Computed values

compound; space group; system; functional; remark; result
Mn-V-Cr-Ru compound MnV3Cr3Ru; Pmmm, No. 47; -; AM05; doubtful: it includes the strain energy of another functional's geometry; formation energy -0.2 eV per atom
paraelectric PS3Sn; -; Se-on-P substitution, substitution level 1/8; r²SCAN; doubtful: the cells may differ in a second way, such as a distortion that only some of them made, so their differences needn't come from the stated change; "lattice constant a 6.675 Å; lattice constant b 7.665 Å; lattice constant c 11.83 Å; change in volume per atom 4.522 %"